| Crystal | Space group | Functional | Result |
|---|---|---|---|
| 8H-zinc(II) sulfide | P63mc, #186 | PET-OMat-S (machine-learned potential) | frequency of the lowest Γ-point optical mode (negative values denote imaginary frequencies) 33.89 cm^-1 |
| HfCaN2 | I-42d, #122 | mTASK | orientationally averaged effective hole mass (harmonic average) 1.377 m0 |
| AuKC2 | P4/mmm, #123 | CAM-B3LYP | theoretical band gap Eg 5.3 eV |
| GaCu2BTe2Se2 | C2, #5 | PBEsol | bulk elastic modulus 72 GPa |